Simulation summary

DFT-r2SCAN run on zirconium niobium carbide (ZrNb3C4) (space group R-3m, no. 166) finished: lattice constant a = 3.205 Å, lattice constant c = 31.44 Å
DFT-PBEsol run on scandium zinc indium oxide (ScZnInO4) (space group R3m, no. 160) finished: lattice constant a = 3.392 Å, lattice constant c = 26.36 Å
DFT-r2SCAN run on chalcopyrite MgSiAs2, Ga dopant on a Si site (Ga_Si), 1 in every 8 substituted finished: lattice constant a = 5.924 Å, lattice constant c = 10.73 Å, mean distance from the doped site to its 4 nearest neighbours = 2.442 Å, change in volume per atom = 0.748 %
DFT-PBE run on γ-Ni2SiO4, Bi dopant on a Ni site (Bi_Ni), 1 in every 8 substituted finished: lattice constant a = 8.321 Å, mean distance from the doped site to its 6 nearest neighbours = 2.315 Å, change in volume per atom = 6.909 %